First-principles data

PBEsol+D3(BJ) run on indium gallium aluminum nitride InGa4AlN6 (P3, #143) (remark: doubtful: it includes the strain energy of another functional's geometry) finished: E_mix (ref. Ga5AlN6 and In5AlN6, both P31m) = 1.232 meV/atom